[r2SCAN+rVV10] ClOTl3 (P63/mmc, no. 194): Tl–O nearest-neighbor distance = 2.52 Å, Tl–Cl nearest-neighbor distance = 3.43 Å
[DFT (r2SCAN)] BaEuLiO3 (Cmcm, no. 63): Li–O nearest-neighbor distance = 1.89 Å, Eu–O nearest-neighbor distance = 2.34 Å, Ba–O nearest-neighbor distance = 2.77 Å
[DFT (r2SCAN)] BaPtZn (P-6m2, no. 187): Pt–Zn nearest-neighbor distance = 2.56 Å, Ba–Zn nearest-neighbor distance = 3.44 Å
[DFT (r2SCAN)] La2MnNi9 (Cmmm): shortest Ni–Ni distance = 2.44 Å, Mn–Ni nearest-neighbor distance = 2.49 Å, La–Ni nearest-neighbor distance = 2.84 Å
[r2SCAN+rVV10] CsFe4HC13O13 (Cc): C–O nearest-neighbor distance = 1.15 Å, Fe–H nearest-neighbor distance = 1.64 Å, Fe–C nearest-neighbor distance = 1.73 Å, Cs–O nearest-neighbor distance = 2.97 Å
[r2SCAN+rVV10] CsI6NaSn2 (R3, no. 146): Sn–I nearest-neighbor distance = 3.04 Å, Na–I nearest-neighbor distance = 3.28 Å, Cs–I nearest-neighbor distance = 3.72 Å
[DFT (r2SCAN)] AlHfZr2 (P4/mmm, no. 123): Zr–Al nearest-neighbor distance = 3.00 Å, shortest Hf–Hf distance = 3.15 Å
[DFT (r2SCAN)] Ba3InGaGe2 (Imm2): Ga–Ge nearest-neighbor distance = 2.61 Å, In–Ga nearest-neighbor distance = 2.64 Å, In–Ge nearest-neighbor distance = 2.72 Å, Ba–Ga nearest-neighbor distance = 3.46 Å, Ba–Ge nearest-neighbor distance = 3.51 Å
[DFT (r2SCAN)] NiRu2Ir2 (C2/c): shortest Ir–Ir distance = 2.62 Å, shortest Ru–Ru distance = 2.62 Å, Ni–Ir nearest-neighbor distance = 2.63 Å
[DFT (r2SCAN)] Ca3Ga3Ge3O14 (P321): Ge–O nearest-neighbor distance = 1.72 Å, Ga–O nearest-neighbor distance = 1.83 Å, Ca–O nearest-neighbor distance = 2.36 Å
[DFT (r2SCAN)] Ir4La2Sb3Zn (P-4m2, no. 115): Ir–Sb nearest-neighbor distance = 2.56 Å, Ir–Zn nearest-neighbor distance = 2.60 Å, La–Ir nearest-neighbor distance = 3.32 Å
[DFT (r2SCAN)] AsLiSSe (Pm, no. 6): As–S nearest-neighbor distance = 2.18 Å, As–Se nearest-neighbor distance = 2.53 Å, Li–S nearest-neighbor distance = 2.68 Å
[r2SCAN+rVV10] Bi3Br4LaO4 (Amm2, no. 38): Bi–O nearest-neighbor distance = 2.25 Å, La–O nearest-neighbor distance = 2.41 Å, La–Br nearest-neighbor distance = 3.13 Å, Bi–Br nearest-neighbor distance = 3.19 Å
[r2SCAN+rVV10] AsBaPd (P63/mmc, no. 194): Pd–As nearest-neighbor distance = 2.51 Å, Ba–Pd nearest-neighbor distance = 3.45 Å
[r2SCAN+U] NaCeMo2O8 (I-4): Mo–O nearest-neighbor distance = 1.78 Å, Ce–O nearest-neighbor distance = 2.47 Å, Na–O nearest-neighbor distance = 2.51 Å
[DFT (r2SCAN)] Ra2MgReO6 (Fm-3m): Re–O nearest-neighbor distance = 1.94 Å, Mg–O nearest-neighbor distance = 2.17 Å, Ra–O nearest-neighbor distance = 2.91 Å